formula & symmetry & case & method & theoretical lowest direct bandgap [eV] \\
\hline
HfTiBr₅Cl₃ & P1, No. 1 & +3% equibiaxial strain in (001) & HSEsol & 2.835 \\